DFT results

| Crystal | Space group | Case | Functional | Remark | Result |
|---|---|---|---|---|---|
| Cr3Rh4 | I4/mmm, tetragonal | - | GGA-PBEsol | without LO-TO splitting | top zone-centre optical mode 335 cm-1 |
| GeNi2Zn3 | Fd-3m, cubic | Pt substitutional on Ni, site fraction 1/8 | HSE | - | density of states within about 0.4 eV of the Fermi energy 0.258 states/eV per atom |
| Cr2MnSe4 | Fd-3m, cubic | neutral O in an interstitial position, periodic cell with 28 atoms | HSE | - | theoretical max. energy gap near E_F 1.085 eV; theoretical E_LUMO − E_HOMO 1.085 eV; total spin moment per cell 44 μ_B; maximum site-projected spin moment 4.449 μ_B |
| La3Rh2CuIn3 | P31m | neutral Cu-on-In antisite, 27-atom cell, from the pure elements | r²SCAN | - | E_f 1.3 eV |
| In2PSb | Ima2 | (100) surface, 10.9 Å film | HSE | - | valence band maximum below the vacuum level 5.1 eV |
| Pd2NiTe6 | P-31m | neutral Pd vacancy, 27-atom cell | GGA-PBEsol | - | density of states within about 0.4 eV of the Fermi energy 0.524 states/eV per atom |
| H10MgO10P2 | P-1, triclinic | Ge substitutional on P, site fraction 1/4 | HSE06+D3(BJ) | - | theoretical max. energy gap near E_F 4.514 eV; theoretical E_LUMO − E_HOMO 1.802 eV; total spin moment per cell 1 μ_B; maximum site-projected spin moment 0.104 μ_B |
| Mg2O3Zn | P4_2/mmc, tetragonal | In substitutional on Zn, site fraction 1/4 | HSE | doubtful: the moment doesn't fit the electron count, so bands are partly filled on this k-mesh | theoretical max. energy gap near E_F 2.882 eV; theoretical E_LUMO − E_HOMO 0.000 eV; total spin moment per cell 0.750 μ_B; maximum site-projected spin moment 0.117 μ_B |